{"formula": "TaSi2C3", "sg": "Imm2", "xc": "RPA@r2SCAN", "energy of formation [eV/atom]": 0.07}
{"formula": "NiPdMg2", "sg": "P4/mmm", "xc": "RPA@r2SCAN", "energy of formation [eV/atom]": -0.43}